First-principles data

PET-MAD-S 1.6 (machine-learned potential) run on alpha-NaFeO2-type SrHfN2 (R-3m, no. 166) finished: cell volume per atom = 14.1 Å^3/atom
r²SCAN+rVV10 run on CaZn2SiAs (I4mm) finished: density of states within about 0.2 eV of the Fermi energy = 0.302 states/eV per atom
PBE0 run on In5AlP4Sb2 (P3m1), -0.75% uniaxial strain along [1-100] (remark: doubtful) finished: computed min. direct gap = 0.457 eV
DFT (PBEsol) run on Sc2TeS (P63/mmc) finished: wavenumber of the lowest-lying optical phonon at the Brillouin zone centre (negative if imaginary) = 84.37 1/cm, ρ_ab (phonon-limited, 300 K) = 23.73 uOhm cm, phonon-limited resistivity along the c axis at 300 K = 46.71 uOhm cm, electron-phonon coupling parameter = 0.123, electron mean free path λ (300 K) = 16.88 nm
SCAN run on Ba2Ag2SeTeCl2 (P4mm) (remark: doubtful: it includes the strain energy of another functional's geometry) finished: enthalpy of formation = -1.67 eV per atom
DFT (PBEsol) run on Sc3Te2Se (P-3m1, no. 164), [0001] axis strained uniaxially by -1.5% finished: wavenumber of the lowest-lying optical phonon at the Brillouin zone centre (negative if imaginary) = 100.3 1/cm
DFT (PBEsol) run on Fe3Ni5 (P2/m) finished: cell volume per atom = 10.7 Å^3/atom
DFT (PBEsol) run on Sn3SeTe2 (P3m1, no. 156) finished: calculated density = 6.499 g/cm^3, average nearest-neighbour interatomic distance = 3.059 Å, a = 4.370 Å, c = 10.66 Å, average Sn-site bond length (first coordination sphere) = 3.077 Å
Hartree-Fock run on RbLiTa2O6 (Pmm2, no. 25) finished: computed band gap = 11.83 eV
r2SCAN meta-GGA run on BaPtZn (P63/mmc) finished: computed band gap = 0.00 eV
r²SCAN0 run on Sc5Al3N8 (Pmmm) finished: computed band gap = 2.50 eV
rev-vdW-DF2 run on Mg3ZrTi2Pd6 (Immm, no. 71) (remark: doubtful: it includes the strain energy of another functional's geometry) finished: enthalpy of formation = -0.64 eV per atom